When BaScRhO6 in P-31c (-2% biaxial strain in the (0001) plane) is calculated with hybrid DFT (HSE06), the calculated band gap is 0.0 eV. We ran rev-vdW-DF2 on HgSnBi2 in Fm-3m (at 1.5 GPa) and found that its calculated band gap is 0.0 eV. When B-Ta2O5 in C2/c (-2% biaxial strain in the (100) plane) is calculated with GW (G0W0 from HSE06), the calculated band gap is 5.0 eV. Measurements on unstrained Ta2O5 (phase not stated) find a band gap of 4.0 eV (approximate). When ZrNbMo2S8 in P-6m2 is calculated with DFT (r2SCAN), the calculated band gap is 0.0 eV. When GaSnO3 in P-31m (on the lattice of AlSnO3) is calculated with vdW-DF3-opt1, the calculated band gap is 1.9 eV. When TiRuAl2 in F-43m (+0.75% biaxial strain in the (111) plane) is calculated with DFT (r2SCAN), the calculated band gap is 0.5 eV. When Ba2SrHf3O9 in P4/mmm (at 6 GPa) is calculated with HSE06@PBE, the calculated band gap is 5.5 eV. When ordered Ge0.75Si0.25C in P-6m2 (-1% uniaxial strain along [11-20]) is calculated with GW (G0W0 from r2SCAN), the calculated band gap is 2.2 eV.